Computed values

| Formula | Case | Method | Remark | Result |
|---|---|---|---|---|
| reaction HfH(cyclo[CCHCHCHCH])CpCl* → HfH(cyclo[CCHCHCHCH])(Cp)* + Cl* on Hf/N-terminated HfN(100) | - | r2SCAN+rVV10//rev-vdW-DF2 | the same calculation in rev-vdW-DF2 missed its lab check | E_TS − E_IS, with the adsorbed reactant as initial state 0.25 eV |
| 3C-SiC | Ag_Si defect, 3C polytype, charge -1, spin 1, about C3v symmetry, nucleus: Ag with 4 C at 2.12 to 2.15 Å, part of the defect, 2.15 Å from the atom with the most spin | r2SCAN on HSE06 geometries | - | Voronoi spin population of the atom 0.329 electrons |
| Si–C bond cleavage by aqueous NH₂O⁻ in the low-k organosilicate cluster model Si(OH)F₂-CH₃ | extra explicit waters: 3, etchant: 1 M, mechanism: associative | DLPNO-CCSD(T)/CBS//B3LYP-D4 plus ωB97M-V/SMD solvation | this method missed its lab check | overall free-energy barrier ΔG‡ (25 °C, largest climb from the reactants or any earlier minimum, even an off-pathway one) 132.1 kJ/mol; log10 k (Eyring, per bond, k in s⁻¹, 25 °C, 1 M etchant) -10.3 |
| a free-standing (001) film of 6 cation layers cut from polar orthorhombic (Pca21) Hf0.5Zr0.5O2 | polar axis c, Hf and Zr in alternate planes, 1×2 cell, with 2 × (OH⁻ added on the positive face and H⁺ added on the negative face), doped with 1 Ca for Hf and 1 O vacancy per 53 Å² cell, dopants in the middle layers | PBEsol on r2SCAN+rVV10 geometries | not checked against measurements; includes a rearrangement of a face | solution energy per calcium atom from rock-salt CaO, releasing monoclinic HfO₂ -0.034 eV per Ca |
| thermal ALD of Mo on Mo(111) from MoO2I2, then Al(CH3)3 | doses: 10 Pa for 2 s then 100 Pa for 10 s, with 5 s purges | a mean-field microkinetic model on RPBE//rev-vdW-DF2 (worse than guessing on published processes) | this model missed its lab check; a real surface may go on oxidising; saturation is unsure, as dense layers rebuild the surface; no growth of Mo, with solid Al2O3 favoured; that may be false, as this functional puts deposition too far uphill | net growth per cycle (GPC) of Mo at 200 °C 0.00 atoms/nm²; net growth per cycle (GPC) of Mo at 300 °C 0.00 atoms/nm²; net growth per cycle (GPC) of Mo at 400 °C -0.0066 atoms/nm² |
| Zr_Cu substitutional defect at the coincidence interface of θ-CuAl₂(001) terminated by Al and two graphene layers | 1 solute atom/1.08 nm², supercell matching 3:20 surface cells, rotation θ = 15°, ε(graphene) = 3.5%, -0.4% | RPBE+D4 | not checked against measurements; an idealized interface, with no sites tried inside the graphene; a lower, rearranged form isn't counted; its dispersion energy is unsure; its electronic state is unsure | solute segregation energy to the energetically preferred site from a substitutional site in bulk CuAl₂ (negative if bound) -1.64 eV |
| wurtzite-phase Al₀.₆₇Sc₀.₃₃N(0001) layer between two iridium (111) contacts held at the same potential | 8 cation planes thick, ordered alloy with zigzag chains of the rarer cation, fcc Ir strained to fit the film, abrupt single-domain model, polarized from bottom to top, with one N moved from the film's outermost layer into the electrode at the top interface, one per 55 Å², neutral cell | RPBE on r2SCAN+rVV10 geometries | not checked against measurements | energy change on moving that nitrogen atom into the electrode 3.19 eV |
| a-Al₂O₃/a-In₃GaZn₂O₈ stack | O atom (bonded to 1 Zn at 1.95 Å and 2 In at 2.05 to 2.19 Å; 2.8 Å from the defect's centre; 6.5 Å into the amorphous In3GaZn2O8 from the other interface) at Al on In's site with added H (charge +1; 6.9 Å into the amorphous In3GaZn2O8 from the interface) in a stack | PBEsol ΔSCF on HSE06 geometries | atoms' shifts narrowly missed their lab check; one small model of the interface | O 1s core-electron binding energy shift (ΔCEBE), zeroed at the interior average of the amorphous In₃GaZn₂O₈ film without the defect 0.16 eV; initial-state component of the O 1s binding-energy shift, referenced to the average peak position inside the pristine a-In₃GaZn₂O₈ 0.16 eV; total minus initial-state O 1s BE shift, both measured from the mean line inside the amorphous In₃GaZn₂O₈ with the defect absent 0.00 eV |